DFT results

amorphous oxide of Ga and Zn in the atomic ratio 1:1, O atom (of a hydroxyl; neighbours Ga at 1.89 Å (which has 4 O), Ga at 2.15 Å (5 O); H at 0.999 Å; 1.0 Å from the defect) at interstitial H (charge +1; as a hydroxyl; nearest metals Ga at 2.4 Å, Zn at 2.6 Å, Zn at 2.6 Å, Ga at 2.6 Å and Zn at 2.7 Å) by HSE06 on r2SCAN geometries (remark: such values missed their lab check; a learned potential made the glass) => ¹⁷O quadrupolar coupling constant C_Q 6.71 MHz, quadrupole asymmetry parameter η 0.24
amorphous In-Ga-Zn oxide (In:Ga:Zn = 3:1:1), O atom (bonded to 1 In, 1 Ga and 2 Zn; 3.15 Å from the defect) at an O vacancy with one H 3.4 Å away (charge -1; as H on metal; the missing O was bonded to 2 In, 1 Ga and 1 Zn; the metals nearest to the vacant site are In at 1.9 Å, In at 1.9 Å, In at 2.5 Å, Zn at 2.5 Å and Ga at 3.3 Å) by HSE06 on r2SCAN geometries (remark: such values missed their lab check; a learned potential made the glass; metals trap two of the electrons, and in HSE06 such forms are almost never as stable as charge +1) => ¹⁷O quadrupolar coupling constant C_Q 2.59 MHz
amorphous InGaZnO_x (In/Ga/Zn molar ratio 3/2/1), O atom (bonded to 2 In and 1 Ga; 3.01 Å from the defect) at interstitial H (charge +1; as a hydroxyl; nearest metals Ga at 2.4 Å, In at 2.5 Å, In at 2.8 Å, In at 2.9 Å and In at 3.0 Å) by HSE06 on r2SCAN geometries (remark: such values missed their lab check; a learned potential made the glass) => ¹⁷O quadrupolar coupling constant C_Q 4.84 MHz
amorphous InGaZnO_x (In/Ga/Zn molar ratio 2/1/2), O atom (bonded to 3 In and 1 Ga; 2.83 Å from the defect) at an O vacancy (charge +2; the missing O was bonded to 2 In, 1 Ga and 1 Zn; nearest metals Ga at 1.6 Å, Zn at 2.1 Å, In at 2.6 Å, In at 2.8 Å and Zn at 3.4 Å) by HSE06 on r2SCAN geometries (remark: such values missed their lab check; a learned potential made the glass) => ¹⁷O quadrupolar coupling constant C_Q -1.01 MHz